Calculated properties

crystal  case  method  remark  result
OH-terminated SiO2(101) (α-cristobalite, single silanols, 4.9 OH nm⁻²)  etch step (*CH2)(*O)2SiF + HF(g) + NH3(g) → (*CH2)(*O)SiF2 + *OH + NH3(g) (HF breaking the Si-O back bond, with NH3 as the proton's relay; CH2 in place of one of the site's O neighbours), 1.63 nm² cell  HSE06-D3(BJ)//r2SCAN+rVV10 with a ωB97M-V cluster correction  not checked against measurements; a lower adsorbed state, with the proton already passed, may exist  co-adsorption energy of both molecules before reaction (negative if bound) -1.37 eV
Si(100)-(2×1), with one H on each dimer atom  etch step (*Ge)2(*SiH)SiF + HF(g) + H2O(g) → (*Ge)2SiF2 + *SiH2 + H2O(g) (HF breaking the Si-Si dimer bond, with H2O as the proton's relay; Ge in place of two of the site's Si neighbours), 1.18 nm² cell  r2SCAN+rVV10  not checked against measurements  co-adsorption energy of both molecules before reaction (negative if bound) -0.83 eV; reaction energy (from the separated reactants to the separated products) -1.59 eV; reaction energy (from the separated reactants to the adsorbed products, before desorption) -1.83 eV; desorption energy of the gaseous product 0.24 eV